Computed values

Within r2SCAN, Cl2 S1 Sr2 in P6_3mc is found to have an enthalpy of formation of -2.65 eV per atom.
C1 F2 in Pnma was studied in r2SCAN+rVV10, where its G equals 17 GPa and its Young's modulus E equals 42 GPa.
Within PBE, Bi1 K1 Tl2 in Fm-3m is found to have a net magnetization of 0.00 μB per atom.
W2TcIr in Pmm2 was studied in r2SCAN, where its enthalpy of formation equals 0.00 eV per atom.
Within r2SCAN, B2 Cu2 S5 Zn1 in P1 is found to have a net magnetization of 0.00 μB per atom.
Within r2SCAN, B1 Ga2 Ir3 Mn3 in P-62m is found to have a V/N of 13.2 Å3/atom.
Within r2SCAN, Co1 Ni1 Ti2 in Fm-3m (non-spin-polarized) is found to have a ρ_calc of 6.77 g/cm³, an E_coh per atom of 4.98 eV per atom and a DOS at E_F of 1.179 per eV per atom.
Within r2SCAN+rVV10, CuFeCl4 in P-42c is found to have an energy separation between spin-up and spin-down conduction band minima of 0.00 eV.
Within r2SCAN, Ag2 Cl6 Pd1 in P-31m is found to have a V/N of 22.0 Å3/atom.
Within r2SCAN, Fe1 H5 K2 in C2/m is found to have a ρ_calc of 2.12 g/cm³ and an E_coh per atom of 2.37 eV per atom.
Mg2SnF6 in C2 was studied in HSE06, where its V/N equals 14.5 Å3/atom.
Br1 I1 Mg1 in I4_122 was studied in r2SCAN, where its enthalpy of formation equals -1.37 eV per atom.
Within r2SCAN, Cu4 Li3 in P-3 (non-spin-polarized) is found to have an enthalpy of formation of 0.03 eV per atom.
ordered CaGe0.5Si0.5N2 in Cm was studied in r2SCANh, where its calculated band gap equals 3.12 eV.
Mn1 Na1 Sb1 in Pnma was studied in r2SCAN+rVV10, where its V/N equals 23.6 Å3/atom.
Within r2SCAN+U, Ca1 F6 Fe1 in Cc (element: Li) is found to have a mean binding energy of Li in the voids of 6.61 eV per atom, a mean voltage on filling with Li of 6.61 V, a swelling on filling with Li of 0.8 %, an energy above rivals once filled with Li of -10 meV per atom and a mean voltage of filling it with Li of 6.61 V.